Simulation summary

Crystal; Space group; Case; Theory; Minimum MLIP antisite pair formation energy (cells relaxed with the MLIP, not with DFT) [eV]; Machine-learned potential energy difference, lowest competing ordering minus the given structure, in cells relaxed by that potential and not by DFT (smallest cells, or any size if clearly below that structure) [meV/atom]
Zr6ZnIn5; No. 65; pair: In Zn; a learned potential; 0.04; -2